BaCaZnTe₃ (Pnma); r2SCAN; formation energy: -1.51 eV/atom